{"compound": "gas-phase reaction AlMe3(CO) → AlMe3 + CO", "method": "ωB97M(2)//PBE0-D3(BJ)", "remark": "this method missed its lab check", "reaction enthalpy for bond cleavage at 298 K [kJ mol⁻¹]": 27.3}
{"compound": "monoclinic InGaZnO4 (indium gallium zinc oxide)", "space_group": "P2/m, no. 10", "system": "nitrogen-on-oxygen substitution, cation-ordered structure, O site coordinated by 3 In + 1 Zn, average distance 2.12 Å, total magnetic moment 1 μB for q = +4 and 2 μB for q = +3, metastable configuration for q = +3", "method": "r2SCAN meta-GGA", "remark": "it has rearranged away from the named sites; one charge is never the lowest (negative U); an unsure charge correction; such values missed their lab check", "E(q = +4, R_eq of q = +3) − E(q = +4, R_eq of q = +4) [eV]": 0.93, "Huang-Rhys parameter for charge state +4, from the relaxed geometry of charge state +3": 42, "ħω_eff, charge state q = +4, along the +4/+3 configuration coordinate [meV]": 18, "ħω_eff, charge state q = +3, along the +4/+3 configuration coordinate [meV]": 14}
{"compound": "Mo(CO)6 adsorbed on bare monoclinic HfO2(-111)", "system": "coverage 0.76 per nm², intact", "method": "ωB97M-V//r²SCAN+rVV10", "remark": "not checked against measurements", "E_ad (negative values indicate attraction to the surface) [eV]": -1.34}
{"compound": "bare (110) face of tungsten", "system": "reaction Hf(NMe2)4 → Hf(NMe2)3* + NMe2* (Hf(NMe2)4 = tetrakis(dimethylamido)hafnium) at a full inhibitor layer of HCOOH (bound by HCOOH → CHO2* + ½ H2; 7.4 per nm²), lateral cell area 1.48 nm², under 10 Pa of gas", "method": "transition-state theory on r²SCAN+rVV10", "remark": "not checked against measurements; from a constrained structure, not a true saddle; the final products' energy is unknown; the inhibitors move aside, over an unknown barrier; with estimated vibrations", "log10 of the site-normalised net rate (s⁻¹) at 150 °C, parallel reactions not considered": -37.0, "log10 of the site-normalised net rate (s⁻¹) at 250 °C, parallel reactions not considered": -31.3, "log10 of the site-normalised net rate (s⁻¹) at 350 °C, parallel reactions not considered": -27.4}
{"compound": "Ga in place of one Cu atom 1.8 Å below the Cu(100) surface", "method": "RPBE on rescaled rev-vdW-DF2 geometries", "remark": "the same calculation in rev-vdW-DF2 missed its lab check on pure metals", "substitution energy of Ga for Cu (Ga referenced to gas-phase GaH3 minus 3/2 H2, Cu to solid Cu) [eV]": -1.43, "ΔE_seg (this site minus the equivalent site at 5.4 Å depth) [eV]": 0.09}
{"compound": "CN(ads) on RhAl(110), mixed Al–Rh termination", "system": "A = 1.01 nm²", "method": "RPBE//rev-vdW-DF2", "remark": "not checked against measurements", "average formation energy per adsorbate at a coverage of 1.0 nm⁻², relative to gas-phase CH4, NH3 and H2 [eV]": 2.75, "average formation energy per adsorbate at a coverage of 3.0 nm⁻², relative to gas-phase CH4, NH3 and H2 [eV]": 2.71, "average formation energy per adsorbate at a coverage of 4.0 nm⁻², relative to gas-phase CH4, NH3 and H2 [eV]": 2.70, "average formation energy per adsorbate at a coverage of 5.9 nm⁻², relative to gas-phase CH4, NH3 and H2 [eV]": 2.89, "average formation energy per adsorbate at a coverage of 7.9 nm⁻², relative to gas-phase CH4, NH3 and H2 [eV]": 3.11, "average formation energy per adsorbate at a coverage of 15.8 nm⁻², relative to gas-phase CH4, NH3 and H2 [eV]": 4.79}
{"compound": "IrF2* + H* → IrF* + HF* on Ir(211)", "method": "RPBE//rev-vdW-DF2", "activation barrier with respect to the separately adsorbed reactants [eV]": 0.64}
{"compound": "Cu6 cluster adsorbed on the bare theta-TaN(0001) surface with Ta termination", "system": "energetically preferred flat adsorption geometry", "method": "DFT (PBEsol)", "shortest Cu-Cu distance in the cluster [Å]": 2.58, "shortest distance to a surface Ta atom [Å]": 2.44, "Q_Bader of the cluster [e]": -2.22, "cluster net spin magnetic moment from Hirshfeld analysis [μ_B]": 0.0, "metal–support adhesion energy of the whole cluster, with the free cluster held in its adsorbed shape (positive if bound) [eV]": 15.20}
{"compound": "α-cristobalite SiO2(101) with 4.9 single silanols per nm²", "system": "reaction O-H* + SiH2I2 → O-SiHI2* + H2 (first ligand exchange), 1.63 nm² cell", "method": "r²SCAN+rVV10", "remark": "charges from the smooth valence density", "Bader atomic charge on the reacting O centre at the saddle point [e]": -1.55, "Bader atomic charge on the reacting Si centre at the saddle point [e]": 2.45}
{"compound": "amorphous In-Ga-Zn oxide (In:Ga:Zn = 10:1:1)", "system": "In atom (bonded to 5 O; 2.92 Å from the defect) at an O vacancy (charge +2; the missing O was bonded to 3 In; nearest metals In at 2.1 Å, In at 2.3 Å, In at 2.5 Å, In at 2.9 Å and In at 3.4 Å)", "method": "LAK on r²SCAN geometries", "remark": "such values missed their lab check, which had only other elements; a learned potential made the glass", "¹¹⁵In NQCC (C_Q) [MHz]": 252}
{"compound": "single Hf atom on free-standing ML 1H-MoS2 with a pair of nearest-neighbour vacant S columns", "system": "adsorption configuration, supercell of 77 atoms excluding the adatom", "method": "HSE06+rVV10 on r²SCAN+rVV10 geometries", "highest occupied level relative to vacuum on the atom side [eV]": -5.75, "LUMO level, with the atom-side vacuum level as zero [eV]": -4.52}
{"compound": "Ni(CO)4 adsorbed on Ni(111)", "method": "detailed balance with unit sticking on RPBE//rev-vdW-DF2", "remark": "the same calculation in rev-vdW-DF2 missed its lab check on binding energies; some starts fell apart, so it may be short-lived", "log10 of the thermal desorption rate constant k_des in s⁻¹ at 200 °C": 5.5, "log10 of the thermal desorption rate constant k_des in s⁻¹ at 300 °C": 7.5, "log10 of the thermal desorption rate constant k_des in s⁻¹ at 400 °C": 8.9}
{"compound": "amorphous Ta2O5 with 4.7 OH per nm²", "system": "reaction HfCpCl3 → Hf(C5H5)Cl2* + Cl* (HfCpCl3 = trichloro(cyclopentadienyl)hafnium), 1.27 nm² cell, gas at 10 Pa", "method": "transition-state theory on rev-vdW-DF2//r²SCAN+rVV10", "remark": "this method missed its lab check on sticking probabilities; includes a surface proton's move; one patch of a glass that a learned potential made; the saddle may be that of another motion; the slab has a lower form", "log10 of the forward rate constant from the adsorbed state (s⁻¹) at 250 °C": 2.7}
{"compound": "pseudomorphic Ir on Ru(0001)", "method": "r²SCAN+rVV10", "pseudomorphic strain of the layer relative to its own face-centred cubic (111) plane (positive when stretched) [%]": -0.5}
{"compound": "gaseous IrH2F2", "system": "name: difluorodihydridoiridium", "method": "PBE0-D3(BJ)//ωB97X-D3(BJ)", "remark": "not checked against measurements", "vertical IE [eV]": 10.15, "adiabatic ionisation energy to the rearranged cation [eV]": 9.54, "EA_v [eV]": 1.77, "adiabatic electron affinity [eV]": 2.21, "vertical photodetachment energy of the anion [eV]": 2.60}
{"compound": "isolated Ni⁰–Xe⁰ atom pair", "system": "ΔE = E_pair − ΣE_atom, lowest electronic state identified", "method": "scalar-relativistic CCSD(T)", "remark": "not checked against measurements; less sure, as one determinant describes the pair poorly", "energy relative to the separated atoms at R = 2.8 Å [eV]": 0.200}